cubic Au [Fm-3m], off-center substitutional N at the Au site by LAK + defect scattering theory → specific residual resistivity (dilute limit) 10.3 μΩ cm per at.%
gas-phase dissociative electron attachment e⁻ + AlMe2Br → AlMe2 + Br⁻ by B2GP-PLYP-D3(BJ)//ωB97X-D3(BJ) (remark: not checked against measurements) → 0 K thermochemical limit for the reaction 1.31 eV
PbS [Fm-3m], coherent twin boundary through the cations on (111) by PBEsol on r²SCAN geometries (remark: not checked against measurements) → fault energy per unit area 184 mJ/m²
the Σ89 (13 3 0)[001] symmetric tilt grain boundary in bcc Mo by r2SCAN meta-GGA (remark: not checked against measurements) → work of separation into two free surfaces 4.73 J/m2
gas-phase dissociative electron attachment e⁻ + ZnMe(OMe) → Zn(OMe)⁻ + CH3 by r²SCAN-D4//ωB97X-D3(BJ) (remark: not checked against measurements) → 0 K thermochemical limit for the reaction 1.40 eV
amorphous 5:1:3 indium-gallium-zinc oxide, Ga atom (with a share of the trapped electrons; neighbours O at 1.93, 1.95, 2.05 and 2.12 Å; nearest metal Zn at 2.66 Å; 1.61 Å from the defect) at an O vacancy (charge 0; the missing O was bonded to 1 Ga and 2 Zn; nearest metals Ga at 1.6 Å, Zn at 1.7 Å, Zn at 1.7 Å, Zn at 3.0 Å and Zn at 3.2 Å) by r²SCAN ΔSCF (remark: not checked against measurements; a learned potential made the glass) → ΔBE(Ga 2p) relative to the Ga mean in the defect-free film 0.00 eV
a-GaZnO (Ga:Zn = 1:5), O atom (neighbours Zn at 1.91 Å (which has 3 O), Zn at 1.93 Å (3 O), Zn at 2.01 Å (3 O), Zn at 2.03 Å (4 O); 2.99 Å from the defect) at an O vacancy (charge +1; the missing O was bonded to 5 Zn; nearest metals Zn at 2.2 Å, Zn at 2.2 Å, Zn at 2.3 Å, Zn at 2.4 Å and Zn at 2.7 Å) by HSE06 on r²SCAN geometries (remark: not checked against measurements; a learned potential made the glass; it may ionize in a larger cell; this form is never the stable one in HSE06) → oxygen-17 isotropic hyperfine coupling (HFC) -91.0 MHz, smallest-magnitude principal component of the oxygen-17 hyperfine interaction -82.0 MHz, ¹⁷O HFC tensor principal value of intermediate magnitude -83.0 MHz, principal ¹⁷O hyperfine coupling constant of largest magnitude -107 MHz
P at the (112̄2)[11̄00] symmetric tilt boundary in hexagonal close-packed Ru, occupying Ru lattice sites, 4.23 solutes per nm² by LAK + Landauer transport (remark: the same calculation in r2SCAN missed its lab check on pure metals' clean boundaries; may not be converged) → impurity-induced excess boundary resistance (resistance × area) 0.342 fΩ m², ASR (area-specific resistance) 0.735 fΩ m², average reflection probability R 55.3 %, Landauer conductance divided by cross-sectional area 0.7523 ×10¹⁵ S/m²
InGaZnO₄ (amorphous, 6.9 surface OH per nm²), Cl atom (bonded to Si, and to Zn of the surface; accepting an H bond from O) of intact adsorbed SiCl4, coverage 0.86 × 10¹⁴ cm⁻² by r²SCAN on r²SCAN+rVV10 geometries (remark: one small patch, and a learned potential made the glass; the surface is metastable, as it has a lower form; at best metastable, as a reacted form is lower) → net Bader charge of the chlorine atom in the ground state -0.71 e, Bader charge on core-ionised Cl, counting the hole's positive charge -0.02 e, number of electrons gained by the adsorbate on core-hole formation from Bader analysis, which overestimates the charge transfer 0.20
single interstitial La atom in a-SiO₂, q = +1, EF = Eg/2 above the VBM, average of the lowest-energy sites of all cells by HSE06 on r²SCAN geometries (remark: not checked against measurements; a learned potential made the glass) → solution energy relative to a free lanthanum atom -5.50 eV
zinc blende SiGe, nearest-neighbor Vac_{Ge}–Vac_{Si} pair, chemically ordered alloy, most stable configuration at every charge state by r2SCAN meta-GGA (remark: the spin is unsure; not checked against measurements) → lowest diagonal component of the elastic dipole tensor in its principal axes, for charge state -2 and a Fermi level at the valence band edge (positive if it swells the crystal) -16.3 eV, second-largest principal value of the elastic dipole tensor Pij at q = -2 with the Fermi level at the valence band edge (positive sign for expansion) -16.3 eV, largest eigenvalue of the defect force-dipole tensor at charge -2, with the Fermi level at the valence band edge (positive when the defect expands the lattice) -10.0 eV
moly disilicide [No. 139], freestanding 1.81-nm-thick (110)-oriented thin film, slab of 8 atomic layers, ordered F adlayer (5.6 atoms/nm²) on the top surface by r2SCAN meta-GGA (remark: this method missed its lab check on elements' work functions) → average work function of the top and bottom surfaces 4.83 eV